First-principles data

crystal, symmetry, functional, long-wavelength index of refraction, high-frequency dielectric constant ε_∞, index of refraction n for 589 nm light, long-wavelength birefringence, birefringence at 589 nm, Abbe value
Ag2CsF7, #15, r2SCAN shifted to the HSE06 gap, 1.73, 2.98, 1.80, 0.258, 0.288, 12